Simulation summary

crystal; symmetry; case; theory; remark; lowest stable charge [e]
monoclinic hafnium(IV) oxide; P2_1/c; Zr incorporated on the Hf sublattice complexed with F in an interstitial position (Zr_{Hf}–F_{i}); HSE06; "Zr_Hf–F_i can rearrange into a lower defect; shallow levels aren't counted"; -1